DFT results

compound; symmetry; method; result
Zn2Cu4SiGeS8; Amm2, No. 38; MACE-MPA-0 (machine-learned potential); "Hill-averaged shear modulus GH 31.80 GPa; VRH Young's modulus 83.69 GPa; highest Γ-point phonon frequency of the simulation cell 450.6 cm^-1; mixing energy relative to Cu2ZnGeS4 and Cu2ZnSiS4 in the I-42m structure 2.321 meV/atom; Voigt-Reuss-Hill Poisson ratio ν_VRH 0.316; vL (polycrystal) 5.370 km s⁻¹"
Pt3SrSi2; P6/mmm, No. 191; PET-OMAD-S (machine-learned potential); "Hill-averaged shear modulus GH 55.22 GPa; VRH Young's modulus 147.0 GPa; C11 201.3 GPa; C12 87.22 GPa; C13 117.4 GPa; C33 296.9 GPa"
Co3FeLa2As2N2; Cm, No. 8; MACE-MPA-0 (machine-learned potential); "Hill-averaged shear modulus GH 58.46 GPa; VRH Young's modulus 150.0 GPa; highest Γ-point phonon frequency of the simulation cell 520.5 cm^-1; mixing energy relative to LaCo2AsN and LaFe2AsN in the Cmcm structure -1.287 meV/atom; Voigt-Reuss-Hill Poisson ratio ν_VRH 0.283; vL (polycrystal) 4.903 km s⁻¹"
ordered GeTe0.5Se0.5; P4/mmm, No. 123; vdW-DF3-opt2; "Hill-averaged shear modulus GH 44.42 GPa; VRH Young's modulus 105.2 GPa; Voigt-Reuss-Hill Poisson ratio ν_VRH 0.185"
Pd3Co7; P-6m2, No. 187; MACE-MPA-0 (machine-learned potential); "Hill-averaged shear modulus GH 83.08 GPa; VRH Young's modulus 217.0 GPa; C11 314.6 GPa; C12 147.3 GPa; C13 101.8 GPa; C33 346.8 GPa"
ordered Zn0.25Hg0.75Se; Cm, No. 8; r²SCAN; "Hill-averaged shear modulus GH 15.61 GPa; VRH Young's modulus 42.51 GPa; mixing energy relative to ZnSe and HgSe in the P63mc structure 18.26 meV/atom; Voigt-Reuss-Hill Poisson ratio ν_VRH 0.361; vL (polycrystal) 3.125 km s⁻¹; transverse sound velocity vt of the polycrystalline aggregate 1.456 km s⁻¹"
Hf5ZrRu6; Cmmm; PET-OMat-S (machine-learned potential); "Hill-averaged shear modulus GH 94.84 GPa; VRH Young's modulus 244.3 GPa; Voigt-Reuss-Hill Poisson ratio ν_VRH 0.288; vL (polycrystal) 4.978 km s⁻¹; transverse sound velocity vt of the polycrystalline aggregate 2.717 km s⁻¹; Debye temperature from elastic constants 350.0 K"
YLaSi2O7; C2, No. 5; MACE-MPA-0 (machine-learned potential); "Hill-averaged shear modulus GH 46.72 GPa; VRH Young's modulus 124.1 GPa; highest Γ-point phonon frequency of the simulation cell 982.3 cm^-1; Voigt-Reuss-Hill Poisson ratio ν_VRH 0.329; vL (polycrystal) 6.568 km s⁻¹; transverse sound velocity vt of the polycrystalline aggregate 3.319 km s⁻¹"
MoNb11; Cmmm, No. 65; PET-OMAD-S (machine-learned potential); "Hill-averaged shear modulus GH 27.87 GPa; VRH Young's modulus 78.88 GPa; Voigt-Reuss-Hill Poisson ratio ν_VRH 0.415; vL (polycrystal) 4.639 km s⁻¹; transverse sound velocity vt of the polycrystalline aggregate 1.767 km s⁻¹; Debye temperature from elastic constants 230.6 K"
Al4CdAs4Se; R3m, No. 160; GGA-PBEsol; "Hill-averaged shear modulus GH 33.30 GPa; VRH Young's modulus 85.86 GPa; C11 118.2 GPa; C12 43.97 GPa; C13 38.65 GPa"
K2Li2ThS4; C2/m; GGA-PBEsol; "Hill-averaged shear modulus GH 16.52 GPa; VRH Young's modulus 42.55 GPa; Voigt-Reuss-Hill Poisson ratio ν_VRH 0.288; vL (polycrystal) 3.962 km s⁻¹; transverse sound velocity vt of the polycrystalline aggregate 2.161 km s⁻¹"
RuOsP4; P2/m, No. 10; SevenNet-0 (machine-learned potential); "Hill-averaged shear modulus GH 52.71 GPa; VRH Young's modulus 143.4 GPa; Voigt-Reuss-Hill Poisson ratio ν_VRH 0.360; vL (polycrystal) 5.580 km s⁻¹; transverse sound velocity vt of the polycrystalline aggregate 2.608 km s⁻¹; Debye temperature from elastic constants 355.8 K"
Sb4Te3SeBr4; P3m1, No. 156; MACE-MPA-0+D3(BJ) (machine-learned potential); "Hill-averaged shear modulus GH 9.97 GPa; VRH Young's modulus 25.80 GPa; C11 46.05 GPa; C12 19.50 GPa; C13 12.25 GPa; C33 22.93 GPa"
Au6Pd2Hf; C2/m, No. 12; MACE-MPA-0 (machine-learned potential); "Hill-averaged shear modulus GH 35.17 GPa; VRH Young's modulus 97.49 GPa; Voigt-Reuss-Hill Poisson ratio ν_VRH 0.386; vL (polycrystal) 3.386 km s⁻¹; transverse sound velocity vt of the polycrystalline aggregate 1.459 km s⁻¹; Debye temperature from elastic constants 188.8 K"
Cd5SSeTe3; Cm, No. 8; Stillinger-Weber (force field); "Hill-averaged shear modulus GH 24.59 GPa; VRH Young's modulus 62.96 GPa; Voigt-Reuss-Hill Poisson ratio ν_VRH 0.280; vL (polycrystal) 3.754 km s⁻¹; transverse sound velocity vt of the polycrystalline aggregate 2.075 km s⁻¹; Debye temperature from elastic constants 219.8 K"
Co7Ta6; R-3m, No. 166; EAM (force field); "Hill-averaged shear modulus GH 50.73 GPa; VRH Young's modulus 138.4 GPa; C11 256.7 GPa; C12 139.5 GPa; C13 113.1 GPa; C33 286.9 GPa"
InPd7Sb2As2; C2/m, No. 12; PET-OMAD-S (machine-learned potential); "Hill-averaged shear modulus GH 32.08 GPa; VRH Young's modulus 87.92 GPa; Voigt-Reuss-Hill Poisson ratio ν_VRH 0.370; vL (polycrystal) 4.126 km s⁻¹; transverse sound velocity vt of the polycrystalline aggregate 1.873 km s⁻¹; Debye temperature from elastic constants 235.8 K"
Co4Pt5Ni; P4/mmm; EAM (force field); "Hill-averaged shear modulus GH 64.43 GPa; VRH Young's modulus 176.8 GPa; C11 336.6 GPa; C12 163.3 GPa; C13 208.0 GPa; C33 255.5 GPa"
NbTi2Sb; P4/mmm, No. 123; PET-OMat-S (machine-learned potential); "Hill-averaged shear modulus GH 55.49 GPa; VRH Young's modulus 144.9 GPa; C11 182.7 GPa; C12 103.7 GPa; C13 74.93 GPa; C33 248.7 GPa"
ordered Sn1.5Si1.5N4; Cc, No. 9; GGA-PBEsol; "Hill-averaged shear modulus GH 66.02 GPa; VRH Young's modulus 173.1 GPa; highest Γ-point phonon frequency of the simulation cell 980.2 cm^-1; Voigt-Reuss-Hill Poisson ratio ν_VRH 0.311; empirical Vickers hardness estimate 9.969 GPa; vL (polycrystal) 7.006 km s⁻¹"
In5Pt; P2_1/m, No. 11; PET-OMat-S (machine-learned potential); "Hill-averaged shear modulus GH 10.87 GPa; VRH Young's modulus 30.10 GPa; Voigt-Reuss-Hill Poisson ratio ν_VRH 0.385; vL (polycrystal) 2.594 km s⁻¹; transverse sound velocity vt of the polycrystalline aggregate 1.121 km s⁻¹; Debye temperature from elastic constants 129.6 K"
CaMgP; I4/mmm; LDA; "Hill-averaged shear modulus GH 49.76 GPa; VRH Young's modulus 118.5 GPa; C11 121.0 GPa; C12 49.70 GPa; C13 21.61 GPa; C33 146.7 GPa"
SnCd2Pb2Se5; R-3m, No. 166; GGA-PBEsol; "Hill-averaged shear modulus GH 24.46 GPa; VRH Young's modulus 64.69 GPa; C11 92.73 GPa; C12 44.48 GPa; C13 47.67 GPa"
RbTlIn2I2Cl2; P2/m; PET-MAD-S 1.6 (machine-learned potential); "Hill-averaged shear modulus GH 5.68 GPa; VRH Young's modulus 15.25 GPa; highest Γ-point phonon frequency of the simulation cell 104.4 cm^-1; Voigt-Reuss-Hill Poisson ratio ν_VRH 0.342; vL (polycrystal) 2.322 km s⁻¹; transverse sound velocity vt of the polycrystalline aggregate 1.137 km s⁻¹"